hexagonal PrBr3(10-10) on a trigonal CaMg2As2(10-11) substrate / r2SCAN+rVV10 with HSE06 band edges (remark: 4f levels left out) / valence-band offset (PrBr3 minus CaMg2As2) -3.46 eV / conduction-band offset (PrBr3 minus CaMg2As2) -0.994 eV